Simulation summary

Crystal & Case & Method & Remark & a_iso (73Ge, atom with the most spin, q = -1) [MHz] \\
\hline
an O vacancy near the interface of SiO2 on Si0.5Ge0.5(001) strained to Si & 0.7 Å into the amorphous SiO2 from interface 2, at a site bonded to 2 Si & HSE06 & one site in one model; the carrier is trapped on other atoms nearby; this method missed its lab check & -74.2 \\